Simulation summary

| Crystal | Symmetry | System | Theory | Remark | Apparent carrier concentration from the magnitude of the mean Hall coefficient at 295 K [×10²² cm⁻³] | Hall mobility per nm of mean free path at 295 K [cm2/V·s] |
|---|---|---|---|---|---|---|
| ZrPdSb | Pnma | geometry optimized at the r²SCAN level, axis convention b < a < c | r2SCAN with spin–orbit coupling + Boltzmann transport with a constant mean free path | the same calculation in r2SCAN missed its lab check | 0.814 | 2.73 |
| LiCu2Si | Fm-3m | r2SCAN structure | r2SCAN + Boltzmann transport with a constant mean free path | this method missed its lab check | 3.84 | 1.78 |